DFT results

compound, symmetry, case, method, remark, result
wurtzite-structure Al0.67Sc0.33N with 16.7% of its cation sites occupied by La, -, "(0001) film at 0% biaxial strain, one quasi-random Al24Sc16La8N48 cell, single domain", DFT (PBEsol), not checked against measurements, second-order elastic constant C11 197 GPa; second-order elastic constant C12 124 GPa; second-order elastic constant C13 113 GPa; second-order elastic constant C33 179 GPa; second-order elastic constant C44 68 GPa
bare (0001) surface of α-Al2O3, -, "etch step *AlCl + HCl(g) → *AlCl-Cl + H (on 1 O) (HCl splitting its H-Cl bond; once the site has reacted with 1 HCl), 1.37 nm² cell", ωB97M-V//r²SCAN+rVV10, not checked against measurements, "pre-reaction adsorption energy, negative for a bound state -0.80 eV; energy of reaction, separated reactants to product -0.24 eV"
c-indium(III) oxide, -, "N interstitial (N_i), charge 0, spin 1/2, about C1 symmetry, nucleus: O with 1 N at 1.34 Å and 2 In at 2.07 to 2.34 Å, part of the defect, 1.34 Å from the atom with the most spin", r²SCAN on HSE06 geometries, -, CQ(¹⁷O) -10.5 MHz; spin-up minus spin-down electron count in the atom's Voronoi cell 0.343 electrons
neutral Cr atom interacting with a neutral Te atom in vacuum, -, lowest electronic state found, scalar-relativistic r²SCAN, -, energy difference ΔE between the second-lowest and lowest electronic configurations found at a separation of 1.2 Å 0.32 eV; energy difference ΔE between the second-lowest and lowest electronic configurations found at a separation of 1.3 Å 0.53 eV; energy difference ΔE between the second-lowest and lowest electronic configurations found at a separation of 1.4 Å 0.50 eV; energy difference ΔE between the second-lowest and lowest electronic configurations found at a separation of 1.5 Å 0.10 eV; energy difference ΔE between the second-lowest and lowest electronic configurations found at a separation of 1.6 Å 0.38 eV; energy difference ΔE between the second-lowest and lowest electronic configurations found at a separation of 1.8 Å 0.73 eV
polar orthorhombic (Pca21) Hf0.5Zr0.5O2 with Te on 12.5% of the cation sites, -, "stress-free, one quasi-random Hf14Zr14Te4O64 cell, lowest unconstrained path found for polarization reversal in 32 formula units", HSE06 on r²SCAN+rVV10 geometries, not checked against measurements, polarization reversal barrier 58.8 meV per formula unit
amorphous InGaZnO4 of low density (4.75 g/cm³), -, "O atom (bonded to 1 In, 1 Ga and 2 Zn; 3.26 Å from the defect) at interstitial H (charge +1; as a hydroxyl; nearest metals Zn at 2.3 Å, Zn at 2.4 Å, In at 2.6 Å, Zn at 2.7 Å and Ga at 2.9 Å)", r2SCAN meta-GGA, "not checked against measurements; a learned potential made the glass; without the cell's charged background, about 0.2 eV higher per unit of positive charge; with the core hole its sign may differ", initial-state O 1s binding energy relative to the average for oxygen in the defect-free film 0.46 eV; change in the atom's initial-state O 1s binding energy on introducing the defect 0.13 eV
amorphous SiO2 with 4.1×10¹⁴ OH/cm², -, "WCl5 adsorbed on a full inhibitor layer of acetic acid (bound by AcOH + OH* → C2H3O2* + H2O; 3.4 per nm²), less one molecule per cell,, 1.45 nm² cell", HSE06-D3(BJ)//r²SCAN+rVV10, not checked against measurements; one patch of a glass that a learned potential made; the slab has a lower form, ΔE_ads for the molecularly adsorbed state (negative = stable) -1.27 eV
"monoclinic ZrO2(-111), hydroxylated (4.5 bridging OH per nm²)", -, "reaction O-H* + MoCp2H2 → O-MoH(C5H5)2* + H2 (MoCp2H2 = bis(cyclopentadienyl)dihydridomolybdenum), 1.33 nm² cell, gas at 10 Pa", transition-state theory on rev-vdW-DF2//r²SCAN+rVV10, this method missed its lab check on sticking probabilities; includes a rearrangement of the surface; with estimated vibrations, "log10 of the site-normalised net rate (s⁻¹) at 150 °C, parallel reactions not considered -13.9; log10 of the site-normalised net rate (s⁻¹) at 250 °C, parallel reactions not considered -11.4; log10 of the site-normalised net rate (s⁻¹) at 350 °C, parallel reactions not considered -9.7; log10 of the site-normalised net rate (s⁻¹) at 450 °C, parallel reactions not considered -8.4"
CO elimination from gaseous GaBr3(CO)⁺ yielding GaBr3⁺, -, -, ωB97M-V//ωB97X-D3(BJ), not checked against measurements, dissociation energy at 0 K 0.65 eV
bismuth grain-boundary diffusion along the CSL Σ5 (310)[001] symmetric tilt boundary in face-centred cubic copper, -, -, RPBE, the same calculation in r2SCAN missed its lab check; may depend on the cell's width, "Q along [001] (formation + migration) 1.39 eV; Q along [1-30] (formation + migration) 1.56 eV; change in diffusion activation energy from bulk to boundary (direction of lowest activation energy) 0.13 eV; Qgb,min − Q_bulk + E_seg -1.32 eV"
wurtzite gallium(III) nitride, -, "S–H defect pair (S_N–H_i), charge 0, Cs symmetry, local vibrational mode: the highest of 3, mainly a stretch of Ga-H", HSE06 at r²SCAN's lattice, -, harmonic vibrational frequency 1881 cm^-1
amorphous oxide with a metal composition of In:Ga:Zn = 1:3:6, -, "O atom (bonded to 1 In and 2 Zn; 3.00 Å from the defect) at interstitial H (charge -1; as H on metal; nearest metals Ga at 1.6 Å, Zn at 2.1 Å, In at 2.7 Å, Zn at 3.2 Å and Ga at 3.3 Å)", r2SCAN meta-GGA, such values missed their lab check; a learned potential made the glass; usually not the lowest form at this charge; includes a lasting rearrangement of the glass, oxygen-17 quadrupolar coupling C_Q 5.28 MHz; EFG asymmetry parameter η 0.34
gaseous Ti(NMe2)3(Me-amd), -, "Me-amd: N,N'-dimethylacetamidinato", PBE0-D3(BJ), -, dipole moment 2.62 D; HOMO level -5.40 eV; calculated ΔE_HOMO-LUMO 5.00 eV; ZPE correction to the electronic energy 986.7 kJ/mol; S°(298 K) 682 J/(mol K); harmonic frequency of the strongest IR band 2960 cm^-1
reaction TiCp(NH)Cl* → Ti(HCl)CpN* on N/Ti-terminated TiN(100), -, -, harmonic transition-state theory on optB88-vdW//rev-vdW-DF2, "the same calculation in rev-vdW-DF2 missed its lab check on barriers; probably too high; only an estimate, as no saddle converged", log10 of the forward rate coefficient in s⁻¹ at 200 °C -51.5; log10 of the forward rate coefficient in s⁻¹ at 300 °C -39.5; log10 of the forward rate coefficient in s⁻¹ at 400 °C -31.1
amorphous oxide with a metal composition of In:Ga:Zn = 2:2:1, -, "O atom (bonded to 1 Ga and 2 Zn at 1.82 to 1.94 Å), defect-free, quenched sample 8", LAK on r²SCAN geometries, such values missed their lab check; a learned potential made the glass, oxygen-17 quadrupolar coupling C_Q 4.29 MHz
one Ir atom on free-standing monolayer h-BN with a six-atom hole (one ring) whose 6 rim atoms each carry one H, -, -, r²SCAN+rVV10, this method missed its lab check; the top is a crossing of two electronic states, "transition-state energy relative to the isolated atom, for passage through the sheet -1.37 eV; energy relative to bulk Ir at the transition state for passing through 6.21 eV; energy difference between the penetration transition state and an adatom on the pristine sheet, positive if the transition state is higher -0.30 eV"
*CH2CH → *C2H2 + *H on NiSi2(111) (Si-terminated), -, -, harmonic transition-state theory on rev-vdW-DF2, this method missed its lab check on barriers, "log10 of the forward rate coefficient in s⁻¹ at 200 °C -1.0; log10 of the forward rate coefficient in s⁻¹ at 300 °C 1.2; log10 of the forward rate coefficient in s⁻¹ at 400 °C 2.8; lg(k_rev/s⁻¹) at 300 °C, site-normalised, unit coverages 5.0"
amorphous oxide with a metal composition of In:Ga:Zn = 3:1:2, -, "O atom (neighbours Zn at 1.91 Å (which has 4 O), Zn at 1.96 Å (4 O), In at 2.21 Å (6 O), In at 2.37 Å (6 O)), defect-free, quenched sample 2, 1 eV broadening, energy scale calibrated to ZnO's measured peak", r²SCAN with a full core hole, not checked against measurements; a learned potential made the glass, "O K-edge XANES peak height (absolute cross section, peak 1 of 3) 1.12 Mb; σ_peak (O K-edge, 2nd of 3 peaks) 1.04 Mb; O K-edge absorption cross section at the 3rd of 3 peaks 0.46 Mb"
a Si dangling bond (backed by two Si and one Ge) near the interface of SiO2 on Si0.5Ge0.5(001) strained to Si, -, "0.8 Å into the Si0.5Ge0.5 from interface 2, total charge 0, reaction: Si• + HF → Si-F + H", r²SCAN+rVV10 + transition-state theory with a kT/h prefactor, "one path at one site in one model; the released atom ends up bonded, not free; not checked against measurements", log10 of the ZPE-corrected forward rate constant in s⁻¹ at 125 °C -0.3; log10 of the ZPE-corrected forward rate constant in s⁻¹ at 400 °C 5.3; zero-point-corrected log10 of the reverse reaction rate in s⁻¹ at 125 °C -12.2; zero-point-corrected log10 of the reverse reaction rate in s⁻¹ at 400 °C -1.7
α-In2Se3 homobilayer in the AbBcA BaCcB configuration with both tetrahedrally coordinated sides at the outer surfaces, -, "under a vertical pressure of 0.5 GPa, sites lettered from the bottom, anions in capitals", rev-vdW-DF2, "not checked against measurements; a layer's own planes slip at some shifts, so it may keep its form only by symmetry", valence band edge referenced to the upper vacuum level -5.199 eV; conduction band edge with respect to the vacuum level above the slab -4.752 eV
cyclo-C(CH2CH3)CH2CH2CHCH adsorption structure on Mo(110), -, -, optB88-vdW//rev-vdW-DF2, the same calculation in rev-vdW-DF2 missed its lab check, formation energy referenced to gas-phase CH4 and H2 4.49 eV
atomic P on the mixed Ni/Si-terminated NiSi(111) surface, -, -, rev-vdW-DF2, this method missed its lab check, formation energy referenced to gas-phase PH3 and H2 -1.22 eV
one Br atom filling a single Mo vacancy 3.1 Å beneath the Si-terminated (112) facet of tetragonal-phase MoSi2, -, Br relaxes off the site, rev-vdW-DF2, "this method missed its lab check on pure metals; metastable, as a structure with a displaced host atom lies over 1 eV lower; reference state: metastable, as a structure with a displaced host atom lies lower", energy change on moving the impurity to this site from an equivalent site 5.0 Å below the surface -1.15 eV
Se-site N2 substitutional in a freestanding trigonal-prismatic (2H) WSe2 monolayer, -, -, HSE06 hybrid DFT, a charge is only barely stable, lowest-energy charge state for a mid-gap Fermi level 0.00 e; most positive stable charge state 1 e; most negative thermodynamically stable charge -1 e
HfO2 (hafnia), "P2_1/c, no. 14", "baddeleyite structure, axes a < b < c, β = 100°, in tension along [101], other stresses relaxed", r2SCAN meta-GGA, -, minimum Hf–O distance at maximum stress among atoms that are neighbors in the unstrained crystal 2.01 angstrom; max. Hf-O interatomic distance at max. stress (zero-strain neighbor list) 2.43 angstrom; shortest interatomic distance d(O–O) at the highest stress for pairs that were neighbours before straining 2.58 angstrom; largest separation of initially neighboring oxygen atoms at the highest stress reached 2.60 angstrom
"near-interfacial V_O defect with one S atom added, a-SiO2 on a-InGaZnO4", -, 0.8 Å into the amorphous InGaZnO4 from interface 1, HSE06 hybrid DFT, one site in one model, "total spin moment in charge state 0 0.00 μ_B; closest-neighbor bond length of the S atom, to Si, charge state 0 2.13 angstrom; q_IAO(S), charge state 0 -0.41 e"
O₂Ge-back-bonded Ge dangling bond near the GeO2/Ge(001) interface of model 2, -, 1.2 Å into the amorphous GeO2 from interface 1, HISS, one site in one model; shallow levels aren't counted, "stable defect charge at EF − EV = 0, with EV that of Ge 1 e; stable charge state with the Fermi level at the conduction band minimum of Ge -1 e"
Al on Ga's site with added F near the interface of amorphous Al2O3 on amorphous InGaZnO4, -, 6.3 Å into the amorphous InGaZnO4 from interface 1, HISS, one site in one model; shallow levels aren't counted, lowest-formation-energy charge state with the Fermi level at the valence band edge of amorphous InGaZnO4 0.00 e; charge state of lowest formation energy at the conduction band minimum of amorphous InGaZnO4 -1 e
δ-dinickel silicide, -, -, r²SCAN + Boltzmann transport, this method missed its lab check, "ρph along the a axis at 295 K 17.4 uOhm cm; electrical resistivity due to phonon scattering at 295 K, current along b 16.6 uOhm cm; electrical resistivity due to phonon scattering at 295 K, current along c 20.0 uOhm cm; directionally averaged electron-phonon resistivity at 295 K 17.9 uOhm cm"
TiB2, P6/mmm, "neutral B vacancy, removed B referred to the pure element", PBEsol on rescaled r²SCAN geometries, not checked against measurements, energy of formation 3.38 eV
VN(001)/P4mm-BaTiO3(001)/VN(001) capacitor under short-circuit boundary conditions, -, "17 cation planes thick, ending in BaO, rock-salt VN strained to fit the film, abrupt single-domain model", PBEsol on r²SCAN+rVV10 geometries, "the same calculation in HSE06 missed its lab check; carriers spilled into the film in r2SCAN+rVV10, so barriers and fields reflect a pinned band edge, not the interface", Schottky barrier for electrons ΦBn (P away from the contact) -0.45 eV; electron barrier height for polarization directed toward the interface 0.04 eV; hole barrier height for polarization directed away from the interface 2.28 eV; hole Schottky barrier height with polarization pointing toward the interface 1.80 eV
clean TiO2 anatase (101), -, "ordered monolayer of the phosphonic acid C12H27O3P (R-PO(OH)2 → RPO3H* + H*, R = dodecyl, H* on a surface anion), 5.17 molecules per nm², 2 per cell", rev-vdW-DF2, "this kind of calculation missed its lab check; such tilts were far too large; protons moved, so the layer isn't quite the equation's product", average angle between the molecular tails and the surface normal 24.5 deg